| Compound | Space group | Theory | Calculated band gap [eV] |
|---|---|---|---|
| AcPaO4 | R-3m | r²SCAN | 3.53 |